Calculated properties

monoclinic MgGaAlS₃Se in Cm, #8 by DFT-PBEsol → formation enthalpy -0.99 eV per atom
rhombohedral Sc₄RuPd₂Zn in R-3m, #166 by hybrid DFT (HSE06) → formation enthalpy -0.83 eV per atom